First-principles data

HSE06 hybrid DFT predicts that BeSm2SrO5 (C2221) (remark: 4f moments left out) has a magnetic moment of 0.00 μB per atom.
r2SCAN meta-GGA predicts that Y4Ce3O12 (P1) has a magnetic moment of 0.00 μB per atom.
r2SCAN meta-GGA gives SrGeV2O8 (C2/m) a magnetic moment of 0.00 μB per atom.
r2SCAN+D4 predicts that SbAsF8 (P1) has a magnetic moment of 0.00 μB per atom.